* rearranged form of bare β-Si3N4(0001), after adsorbing 2.7 H per nm², removal of one surface atom as NH3(g), 1.50 nm² cell: rev-vdW-DF2//r2SCAN+rVV10 (remark: not checked against measurements; an upper bound) E_removal (easiest site found, any ligands from the surface) 6.24 eV
* hydroxylated α-Al2O3(1-102), with 4.1 terminal OH and 4.1 bridging OH per nm², after replacing 8.2 OH per nm² by Cl, removal of one surface atom as AlCl3(g), 1.22 nm² cell: r2SCAN+rVV10 (remark: not checked against measurements; a rebuilt layer, which a real surface needn't reach; an upper bound; the starting surface has a lower form) E_removal (easiest site found, any ligands from the surface) 3.82 eV
* Ge(110) with top-site H termination (one H per top Ge atom) and 4.4 Cl per nm² substituted for H, removal of one surface atom as GeCl4(g), 1.36 nm² cell: RPBE//r2SCAN+rVV10 (remark: not checked against measurements; an upper bound) E_removal (easiest site found, any ligands from the surface) 2.94 eV
* initially bare Nb(110), after adsorbing 13.0 Br per nm², removal of one surface atom as NbBr3(g), 0.92 nm² cell: RPBE//r2SCAN+rVV10 (remark: not checked against measurements; a rebuilt layer, which a real surface needn't reach; an upper bound) E_removal (easiest site found, any ligands from the surface) 0.05 eV
* clean GaAs(110) surface after uptake of 11.8 H atoms/nm², removal of one surface atom as AsH3(g), 1.35 nm² cell: rev-vdW-DF2//r2SCAN+rVV10 (remark: not checked against measurements; a rebuilt layer, which a real surface needn't reach; an upper bound) E_removal (easiest site found, any ligands from the surface) 1.27 eV
* F adsorbed on clean Si(100)-p(2×2) with tilted dimers, 13.5 atoms/nm², removal of one surface atom as SiF4(g), 1.18 nm² cell: r2SCAN+rVV10 (remark: not checked against measurements; a rebuilt layer, which a real surface needn't reach; an upper bound) E_removal (easiest site found, any ligands from the surface) 1.51 eV
* 4H-SiC(0001) with each top Si singly capped by H, 1.0 H per nm² of which are replaced by Cl, removal of one surface atom as SiCl(g), 0.98 nm² cell: RPBE//r2SCAN+rVV10 (remark: not checked against measurements; an upper bound; on the hexagonally stacked one of this polytype's two terraces) E_removal (easiest site found, any ligands from the surface) 8.20 eV
* pristine Cu₂O(111) after adsorption of 7.3 HBr/nm², removal of one surface atom as H2O(g), 1.24 nm² cell: rev-vdW-DF2//r2SCAN+rVV10 (remark: not checked against measurements; a rebuilt layer, which a real surface needn't reach; an upper bound) E_removal (easiest site found, any ligands from the surface) 0.39 eV
* initially bare W(110), after adsorbing 3.5 Br per nm², removal of one surface atom as W(g), 0.85 nm² cell: rev-vdW-DF2//r2SCAN+rVV10 (remark: not checked against measurements; an upper bound) E_removal (easiest site found, any ligands from the surface) 9.89 eV
* fluorinated (111) surface of bixbyite Y₂O₃ with 3.1 bridging F atoms per nm², following adsorption of 3.1 HF per nm², removal of one surface atom as H2O(g), 1.94 nm² cell: rev-vdW-DF2//r2SCAN+rVV10 (remark: not checked against measurements; a rebuilt layer, which a real surface needn't reach; an upper bound) E_removal (easiest site found, any ligands from the surface) 1.57 eV
* clean Ru(101̄0) surface after uptake of 8.7 F atoms/nm², removal of one surface atom as Ru(g), 0.92 nm² cell: rev-vdW-DF2//r2SCAN+rVV10 (remark: not checked against measurements; an upper bound; its electronic state is in doubt; r2SCAN+rVV10's magnetism here may be an artefact) E_removal (easiest site found, any ligands from the surface) 7.56 eV
* bare m-ZrO₂(001) in a rearranged geometry after 1:2 exchange of oxygen for fluorine at 11.2 O sites/nm², removal of one surface atom as ZrF4(g), 1.07 nm² cell: r2SCAN+rVV10 (remark: not checked against measurements; a rebuilt layer, which a real surface needn't reach; an upper bound) E_removal (easiest site found, any ligands from the surface) 6.07 eV
* clean InP(110) surface after uptake of 10.9 H atoms/nm², removal of one surface atom as InH3(g), 1.47 nm² cell: HSE06//r2SCAN+rVV10 (remark: not checked against measurements; a rebuilt layer, which a real surface needn't reach; an upper bound) E_removal (easiest site found, any ligands from the surface) 2.43 eV
* initially bare NbN(100), after replacing 1.3 N per nm² by O, removal of one surface atom as NbO(g), 0.78 nm² cell: rev-vdW-DF2//r2SCAN+rVV10 (remark: not checked against measurements; a rebuilt layer, which a real surface needn't reach; an upper bound) E_removal (easiest site found, any ligands from the surface) 7.42 eV
* ZrN(100), bare before modification, with each of 1.2 N per nm² replaced by 2 O, removal of one surface atom as ZrO2(g), 0.84 nm² cell: rev-vdW-DF2//r2SCAN+rVV10 (remark: not checked against measurements; an upper bound) E_removal (easiest site found, any ligands from the surface) 8.73 eV
* surface formed by adsorbing 14.2 Br per nm² on clean NiSi(010) (Miller indices in the Pnma cell whose shortest axis is b), removal of one surface atom as SiBr4(g), 1.13 nm² cell: r2SCAN+rVV10 (remark: not checked against measurements; a rebuilt layer, which a real surface needn't reach; an upper bound; the starting surface has a lower form) E_removal (easiest site found, any ligands from the surface) 0.60 eV
* diamond(100)-(2×1), with one H on each dimer atom, after adsorbing 2.0 O per nm², removal of one surface atom as CO(g), 1.01 nm² cell: rev-vdW-DF2//r2SCAN+rVV10 (remark: not checked against measurements; a rebuilt layer, which a real surface needn't reach; an upper bound) E_removal (easiest site found, any ligands from the surface) 3.38 eV
* tetragonal SrTiO₃(001) (SrO termination), clean at the outset, carrying 5.0 adsorbed HCl per nm², removal of one surface atom as SrCl2(g), 1.21 nm² cell: r2SCAN+rVV10 (remark: not checked against measurements; a rebuilt layer, which a real surface needn't reach; an upper bound) E_removal (easiest site found, any ligands from the surface) 4.26 eV
* Cl-substituted hexagonal La₂O₃(0001), initially bare, with 1.7 O per nm² each swapped for 2 Cl, removal of one surface atom as LaCl3(g), 1.20 nm² cell: HSE06//r2SCAN+rVV10 (remark: not checked against measurements; an upper bound) E_removal (easiest site found, any ligands from the surface) 5.90 eV
* initially bare Au(100), after adsorbing 17.8 S per nm², removal of one surface atom as Au(g), 1.34 nm² cell: RPBE//r2SCAN+rVV10 (remark: not checked against measurements; a rebuilt layer, which a real surface needn't reach; an upper bound) E_removal (easiest site found, any ligands from the surface) 3.26 eV
* (2×1)-reconstructed Si₀.₅Ge₀.₅(100) surface with every dimer atom capped by a single H, after adsorbing 6.5 × 10¹⁴ O atoms/cm², removal of one surface atom as SiO(g), 1.23 nm² cell: RPBE//r2SCAN+rVV10 (remark: not checked against measurements; a rebuilt layer, which a real surface needn't reach; an upper bound; one random arrangement of the alloy) E_removal (easiest site found, any ligands from the surface) 3.90 eV
* initially bare cubic TaN(100), after adsorbing 20.8 H per nm², removal of one surface atom as NH3(g), 0.77 nm² cell: r2SCAN+rVV10 (remark: not checked against measurements; a rebuilt layer, which a real surface needn't reach; an upper bound; r2SCAN+rVV10's magnetism here may be an artefact; the slab may be too thin; the starting surface has a lower form) E_removal (easiest site found, any ligands from the surface) 4.73 eV
* Ir(111), with a quarter layer of O in fcc hollows (2×2), after adsorbing 23.6 F per nm², removal of one surface atom as IrF6(g), 1.02 nm² cell: RPBE//r2SCAN+rVV10 (remark: not checked against measurements; a rebuilt layer, which a real surface needn't reach; an upper bound) E_removal (easiest site found, any ligands from the surface) -0.38 eV
* clean Cu(100) surface after uptake of 11.8 F atoms/nm², removal of one surface atom as Cu(g), 1.01 nm² cell: RPBE//r2SCAN+rVV10 (remark: not checked against measurements; a rebuilt layer, which a real surface needn't reach; an upper bound) E_removal (easiest site found, any ligands from the surface) 2.99 eV
* non-crystalline Si₂N₂O with surface densities of 1.7 NH₂, 3.4 OH and 3.4 NH per nm², after adsorbing 5.1 HF per nm², removal of one surface atom as SiF4(g), 1.18 nm² cell: HSE06//r2SCAN+rVV10 (remark: not checked against measurements; a rebuilt layer, which a real surface needn't reach; an upper bound; one patch of a glass that a learned potential made; the starting surface has a lower form) E_removal (easiest site found, any ligands from the surface) 4.51 eV